{"formula": "Ba3Tb2P4S16", "sg": "Pbcn", "xc": "BLYP", "formation energy [eV per atom]": -1.20}